{"formula": "Si occupying Ru sites at the coincidence-lattice interface of RuAl(110) against Ta-terminated TaN(0001) (WC structure)", "case": "most stable site, one solute atom per 1.51 nm², matched at 6:10 surface cells, rotated by 24.7°, TaN strained by 1.6% and -0.5%", "xc": "r2SCAN", "remark": "an idealized interface, with no sites tried inside the TaN; a lower, rearranged form isn't counted", "shortest Si-Ru distance from the solute [Å]": 2.52, "shortest Si-Al distance from the solute [Å]": 2.53, "shortest Si-Ta distance from the solute [Å]": 2.58, "Voronoi volume of the Si solute [Å³]": 14.8}
{"formula": "Si impurity at the (10-12) symmetric tilt boundary with [1-210] tilt axis in hexagonal close-packed Ru", "case": "most stable site, one solute atom per 0.69 nm²", "xc": "r2SCAN", "shortest Si-Ru distance from the solute [Å]": 2.51, "Bader charge of the Si solute [e]": 0.49, "Voronoi volume of the Si solute [Å³]": 12.6}